{"compound": "SnSb2Te4", "system": "isolated sheet", "method": "PBE", "computed minimum vertical band gap [eV]": 0.844}
{"compound": "rock-salt SnTe", "space_group": "Fm-3m", "method": "HSE06", "computed energy gap [eV]": 0.35, "experiment": "band gap = 0.18 eV (NaCl type, 300 K)"}
{"compound": "Ga3AlB2N6", "space_group": "Amm2", "method": "r2SCAN+rVV10", "computed energy gap [eV]": 2.32}
{"compound": "wurtzite CdO", "space_group": "P63mc", "system": "-2% biaxial strain in the (11-20) plane", "method": "PBE", "ΔE vs. the undeformed cell [meV/atom]": 3.121, "mean in-plane stress σ∥ (positive = tensile) [GPa]": -1.382}
{"compound": "Zr3GeO8", "space_group": "Amm2", "method": "HSE06", "computed energy gap [eV]": 4.36}
{"compound": "HfTe2", "space_group": "P-3m1", "method": "RPBE", "computed energy gap [eV]": 0.00}
{"compound": "Cd4SSeTe2", "space_group": "P4/mmm", "method": "SevenNet-l3i5 (machine-learned potential)", "remark": "without LO-TO splitting", "highest phonon wavenumber at q = 0 (without LO–TO splitting) [cm^-1]": 186}
{"compound": "PbSnLi2I6", "space_group": "P4/m", "method": "HSE06@PBE", "computed energy gap [eV]": 1.50}